DFT results

1. monoclinic Zn$_{3}$Ga$_{4}$Al$_{3}$Ge$_{3}$N$_{13}$ [#4]: r2SCAN meta-GGA total magnetic moment per atom 0.00 μB/atom
2. VAgAl [P4/nmm]: r2SCAN meta-GGA total magnetic moment per atom 0.00 μB/atom